KHBr<sub>2</sub>(100) surface [I4/mcm], 14.5 Å film | TASK | ionisation energy: 7.2 eV
GaAlAsSb [Pmm2], (010) surface, 10.5 Å film | HISS | ionisation energy: 5.3 eV
BaCdBiF [P4/nmm], (100) surface, 4.6 Å film | rev-vdW-DF2 | ionisation energy: 3.4 eV
RhBr<sub>3</sub> [C2/m], two-dimensional (2D) nanosheet, 4 layers | HISS | ionisation energy: 7.7 eV
Ta<sub>2</sub>VO<sub>6</sub>(010) surface [C2/m], 7.4 Å film | DFT (PBEsol) | ionisation energy: 3.0 eV
CdHg4SSe4 [I-4m2], (100) surface, 4.3 Å film | r2SCAN meta-GGA | ionisation energy: 5.6 eV
TaVO<sub>5</sub>(100) surface [P4/n], 3.4 Å film | WC (remark: doubtful: the cell's symmetry or starting geometry may have kept it from a lower structure) | ionisation energy: 6.6 eV
2H-MoSSe, two-dimensional (2D) nanosheet, 3 layers | r2SCAN+D3(BJ) (remark: doubtful) | ionisation energy: 6.0 eV
K<sub>4</sub>AgCl<sub>5</sub>(100) surface [I4], 9.5 Å film | N12-SX | ionisation energy: 5.8 eV
Br6 Ge1 Sc1 Tl1(11-20) [P312], thickness t = 3.5 Å | HISS+SOC | ionisation energy: 7.4 eV
ordered W<sub>0.5</sub>Mo<sub>0.5</sub>S<sub>0.5</sub>Se<sub>1.5</sub> [P2<sub>1</sub>/m], two-dimensional (2D) nanosheet, 2 layers | DFT (PBEsol) | ionisation energy: 4.9 eV
ordered Hg<sub>0.5</sub>Zn<sub>0.5</sub>Se<sub>0.25</sub>Te<sub>0.75</sub>(11-20) surface [P3m1], 8.7 Å film | DFT (PBEsol) | ionisation energy: 5.3 eV
Ba<sub>5</sub>P<sub>4</sub>(001) surface [Cmce], 12.5 Å film | HSE06 hybrid DFT | ionisation energy: 2.2 eV
α-TeO<sub>2</sub>(101) surface [P4<sub>1</sub>2<sub>1</sub>2], 8.1 Å film | DFT-LDA | ionisation energy: 6.3 eV
Cd<sub>3</sub>O<sub>2</sub>Cl<sub>2</sub>(001) surface [P2<sub>1</sub>/c], 14.9 Å film | r2SCAN meta-GGA | ionisation energy: 6.3 eV
Cs5AgBr4 [I4/mmm], (110) surface, 10.8 Å film | HSE06 hybrid DFT | ionisation energy: 3.7 eV
Sr3As2 [Immm], (010) surface, 6.0 Å film | DFT-LDA | ionisation energy: 2.5 eV
UO<sub>2</sub>F<sub>2</sub>, S substitutional on F in a sheet, 1 in 14 | DFT (PBEsol) (remark: doubtful: the result may have an error that comes from the set-up or the analysis) | ionisation energy: 8.5 eV
BaPbCl<sub>4</sub>(101) surface [P4/mmm], 4.1 Å film | DFT (PBEsol) | ionisation energy: 6.8 eV
ordered PtSe<sub>1.5</sub>Te<sub>0.5</sub> [Pm], two-dimensional (2D) nanosheet, 2 layers | HSE12s (remark: doubtful: this k-mesh is coarse for a metal) | ionisation energy: 4.6 eV
AuPS<sub>2</sub> [Pm], two-dimensional (2D) nanosheet, 2 layers | MS-PBEl (remark: doubtful) | ionisation energy: 4.6 eV
AgZn<sub>2</sub>GaS<sub>4</sub>(100) surface [I-42m], 11.0 Å film | HISS | ionisation energy: 7.2 eV
Ga4N3P, (11-20) film, about 8 Å thick (on the ordered crystal's own axes) | HSE06 hybrid DFT (remark: doubtful: this k-mesh is coarse for a metal) | ionisation energy: 5.2 eV
BaAg<sub>3</sub>Sb<sub>2</sub>(110) surface [C2/m], 4.4 Å film | HSE06 hybrid DFT | ionisation energy: 3.4 eV